compound	symmetry	theory	result
KLaAg2I6	R3, rhombohedral	PET-OMAD-S+D3(BJ) (machine-learned potential)	volume per atom 35.0 Å³ per atom
KRb3Sr4Bi2As2	Imm2, orthorhombic	optPBE-vdW	calculated band gap Eg 0.73 eV